Simulation summary

Crystal & Symmetry & Method & Formation energy from the elements [eV per atom] \\
\hline
HfNbAg & I4mm & MACE-MPA-0 (machine-learned potential) & 0.04 \\